Calculated properties

Within r2SCAN, V8Au2AlSiB4 (space group Imm2) is found to have a mean nearest-neighbour (NN) distance of silicon for a coordination number of 12 of 2.789 Å.

Al3 Ni2 Si1 Ta1 Ti1 (space group Pmm2) was studied in r2SCAN, where its mean nearest-neighbour (NN) distance of silicon for a coordination number of 12 equals 2.810 Å.

Within r2SCAN, Ge1 Ni2 Si3 Ti1 V1 (space group C2/m) is found to have a mean nearest-neighbour (NN) distance of silicon for a coordination number of 12 of 2.614 Å and a mean nearest-neighbour (NN) distance of germanium for a coordination number of 12 of 2.614 Å.

Within PBEsol, Ga3 Si1 Ti4 Zn4 Zr4 (space group I222) is found to have a mean nearest-neighbour (NN) distance of silicon for a coordination number of 12 of 2.840 Å.